Computed values

- Ga4SnO7 in No. 31: r2SCAN net moment 0.00 μB per atom